At the PET-OMat-S (machine-learned potential) level, tetragonal Ag₃Co (space group I4/mmm) (remark: not the ground state) shows an E_f of 0.33 eV per atom.